First-principles data

With DD-PBE0 on HSE06 geometries, we obtain for a vacancy of Si next to interstitial F in 4H-SiC (space group P63mc) (4H polytype, charge -1, spin 1, on the hexagonal site of Si, about Cs symmetry, nucleus: C with 4 Si at 1.87 to 1.90 Å, 2.93 Å from the atom with the most spin) a ¹³C isotropic hyperfine parameter a_iso of 6.65 MHz, a ¹³C anisotropic hyperfine parameter b (A∥ = a + 2b) of 1.27 MHz and a net spin within the atom's Voronoi cell of 0.023 electrons.